Calculated properties

Compound	System	Functional	Remark	Infrared intensity (per cell, field normal to the surface) [km/mol]
amorphous InGaZnO₄ surface carrying 6.9 × 10¹⁴ OH/cm²	band of the Si-N stretch of NH bonded to C and Si (mixed with the rock of SiH2 bonded to N and O; one mode per cell) at the reacting site before the step O-H* + O-SiH2(NHtBu)* → (O)2SiH2* + tBuNH2 (earlier: SiH2(NHtBu)2 binds at O-H and loses NHtBu as tBuNH2), cell area 1.2 nm²	DFT (PBEsol)	not checked against measurements; one small patch, and a learned potential made the glass	1.5